Computed values

At the PBEsol level, half-Heusler BiAuCa shows a calculated band gap Eg of 0.00 eV.

According to r2SCAN, Ti2Ba3O6(101) in No. 139 (7.8 Å thick film) has a calculated band gap Eg of 0.00 eV.

At the HSE12s level, a thin (110)-oriented layer of ZnTi2Zr3 (~9 Å thick) shows a calculated band gap Eg of 0.00 eV.

According to r2SCAN+SOC, Ru2Ta(001) in No. 141 (12.0 Å thick film) has a calculated band gap Eg of 0.00 eV.

According to PBEsol, the (100) surface of NpIr2Si2 in P4/nmm (4.1 Å film) (remark: not the ground state) has a calculated band gap Eg of 0.00 eV.

At the WC level, Al2Cu4Y(101) in No. 139 (11.9 Å thick film) shows a calculated band gap Eg of 0.00 eV.

At the HSE06 level, Ni2PdCo(11-20) in No. 187 (6.4 Å thick film) shows a calculated band gap Eg of 0.00 eV.

According to PBEsol, the (100) surface of MnPtCu2 in I4/mmm (3.7 Å film) has a calculated band gap Eg of 0.00 eV.